DFT results

When Ta dopant on the Si sublattice at the C core of the 30° Shockley partial on the basal plane in C1 Si1 in P63mc (4H polytype, Burgers vector 1/3⟨1-100⟩, line along ⟨11-20⟩, glide plane (0001), core structure: glide set, with its core atoms paired along the line, one defect per 12.3 Å of line) is calculated with r2SCAN meta-GGA (remark: this method missed its lab check in Si), the segregation energy to the dislocation for charge state +1, sign chosen so that positive means attraction is 0.79 eV and the segregation energy to the dislocation for charge state 0, sign chosen so that positive means attraction is 1.90 eV.
We ran r2SCAN meta-GGA on He interstitial at the Lomer dislocation in Si in Fd-3m (Burgers vector 1/2⟨110⟩, line along ⟨110⟩, glide plane (001), core structure: 5/7 ring, one defect per 15.4 Å of line) (remark: this method missed its lab check; the crystal between the cell's cores is strongly sheared) and found that its segregation energy to the dislocation for charge state 0, sign chosen so that positive means attraction is 0.70 eV.
When substitutional Ti on the In site at the P-core 30° Shockley partial in In1 P1 in F-43m (Burgers vector 1/6⟨112⟩, line along ⟨110⟩, glide plane (111), core structure: glide set, with its core atoms paired along the line, one defect per 16.7 Å of line) is calculated with HSE06 on r²SCAN geometries (remark: the same calculation in r2SCAN missed its lab check in Si), the segregation energy to the dislocation for charge state 0, sign chosen so that positive means attraction is 0.19 eV and the segregation energy to the dislocation for charge state +1, sign chosen so that positive means attraction is 0.16 eV.